Computed values

We ran r2SCAN on the magnesium zirconium titanium nitride Mg3Zr2TiN6 (C2/m, monoclinic) and found that its EFG tensor eigenvalue Vzz for Zr is 2.12 ×10²¹ V/m², its Zr-site field-gradient asymmetry parameter is 0.20, its Zr NQCC (absolute value) is 9.02 MHz, its frequency of the uppermost Zr NQR line is 2.69 MHz, its EFG tensor eigenvalue Vzz for Ti is -1.45 ×10²¹ V/m² and its Ti-site field-gradient asymmetry parameter is 0.59.
We ran r2SCAN on Y2RuIn3 (P63/mmc) and found that its mean imaginary dielectric constant ε₂ due to interband transitions at wavelengths of 800 to 2500 nm is 32.
When intermetallic VOs (Pm-3m, cubic) is calculated with r2SCAN, the dip position in the reflection spectrum is 450 nm and the R at the reflectance dip is 54 %.
When the manganese iron indium carbide Mn2FeInC (P4/mmm, tetragonal) is calculated with r2SCAN, the manganese 3d density of states at the Fermi energy per eV per manganese atom is 0.25, the iron 3d density of states at the Fermi energy per eV per iron atom is 0.28, the indium 5s density of states at the Fermi energy per eV per indium atom is 0.019, the indium 5p density of states at the Fermi energy per eV per indium atom is 0.10 and the carbon 2p density of states at the Fermi energy per eV per carbon atom is 0.080.
When the vanadium carbide V2C (Pbcn, orthorhombic) is calculated with r2SCAN, the bulk modulus B is 260 GPa.
We ran r2SCAN on intermetallic In6GaSn (P-1, triclinic) and found that its ρ × λ (worst axis) is 10.4 ×10⁻¹⁶ Ω m².
When Zr2NiZn6 (P-3m1) is calculated with r2SCAN, the EFG tensor eigenvalue Vzz for Zr is 4.98 ×10²¹ V/m², the Zr-site field-gradient asymmetry parameter is 0.00, the Zr NQCC (absolute value) is 21.2 MHz, the frequency of the uppermost Zr NQR line is 6.35 MHz, the EFG tensor eigenvalue Vzz for Ni is -0.13 ×10²¹ V/m² and the Ni-site field-gradient asymmetry parameter is 0.00.
When the copper cobalt oxide Cu2CoO4 (Fd-3m, cubic) is calculated with r2SCAN+U, the Cu magnetic moment is 0.96 Bohr magnetons, the Co magnetic moment is -2.28 Bohr magnetons and the O magnetic moment is 0.40 Bohr magnetons.
When the gadolinium copper antimonide GdCuSb2 (P4/nmm, tetragonal) is calculated with r2SCAN, the DOS(EF) (with SOC) is 0.29 per eV per atom.
We ran r2SCAN on intermetallic Ti2V5Mo4 (C2/m, monoclinic) and found that its average Bader charge of Ti is 1.04 e, its average Bader charge of V is 0.38 e and its average Bader charge of Mo is -0.99 e.
We ran r2SCAN on the palladium silver antimonide Pd6Ag3Sb (P2_1/m, monoclinic) and found that its Bader volume averaged over Pd sites is 16.3 Å³, its Bader volume averaged over Ag sites is 16.0 Å³ and its Bader volume averaged over Sb sites is 16.7 Å³.
We ran r2SCAN on intermetallic Mg6Ag10Zn (P-31m, trigonal) and found that its bandwidth of hyperbolic dispersion is 0.00 eV and its mean imaginary dielectric constant ε₂ due to interband transitions at wavelengths of 800 to 2500 nm is 30.